First-principles data

| Compound | System | Theory | Remark | Mean energy of formation per adsorbate from CH4(g) and H2(g) at 3.7 per nm² [eV] |
|---|---|---|---|---|
| cyclopentadienyl adsorbates on ruthenium (10-15) | slab area 1.35 × 10⁻¹⁴ cm² per cell | r²SCAN+rVV10//rev-vdW-DF2 | not checked against measurements; lies above a mixture of thinner and denser layers in rev-vdW-DF2 | 4.65 |